## GaBP2 [Pmc21]
PET-OMAD-S (machine-learned potential) results
atomic volume: 15 Å3/atom

## TaIr2Cu [Immm]
DFT-r2SCAN results
atomic volume: 14 Å3/atom

## ordered Sc0.8Ga0.2N [R-3m]
r2SCAN+D3(BJ) results
atomic volume: 11 Å3/atom

## K2Pd3Se4 [Fmmm]
HISS results
atomic volume: 26 Å3/atom

## AlBaMgSn2 [I-4m2]
DFT-HSE06 results
atomic volume: 28 Å3/atom

## ordered InAs0.5Sb0.5 [R3m]
DFT-PBEsol results
atomic volume: 31 Å3/atom

## Al2As3In3Sb2 [R3m]
DFT-HSE06 results
atomic volume: 29 Å3/atom

## B2PSb [R3m], under biaxial strain of +1.5% in the (11-20) plane
PBEsol+D3 results
atomic volume: 15 Å3/atom

## NiV [Pm-3m]
DFT-r2SCAN results
remark: doubtful
atomic volume: 12 Å3/atom

## RhPt3 [Pmmm]
DFT-PBEsol results
atomic volume: 15 Å3/atom

## Ti6CN5 [R32]
PET-OMat-S (machine-learned potential) results
atomic volume: 10 Å3/atom

## Rh2Ru [I4/mmm]
MS0 results
atomic volume: 14 Å3/atom

## InGaPSb [Pmm2], +3% uniaxial strain along [100]
PBEsol+D3(BJ) results
atomic volume: 26 Å3/atom

## AgAuPd [I4mm]
LAK results
atomic volume: 18 Å3/atom

## BaPtIn3 [I4mm]
DFT-HSE06 results
atomic volume: 27 Å3/atom

## hexagonal GePd2
MS0 results
atomic volume: 15 Å3/atom